First-principles data

When SiH4 adsorbed on Ru(0001), with a quarter layer of O in hcp hollows (2×2) (coverage 0.99 per nm², reacted: split into SiH2 (on Ru) and 2 × H (on Ru), 2 Si-H bonds opened) is calculated with vdW-DF2, the shortest bond from adsorbate Si to surface Ru is 2.38 Å.
When SiF3 on the Ru/Si-terminated CsCl-type RuSi(110) surface is calculated with rev-vdW-DF2, the shortest bond from adsorbate Si to surface Ru is 2.39 Å and the longest F-Si bond length within the adsorbate is 1.62 Å.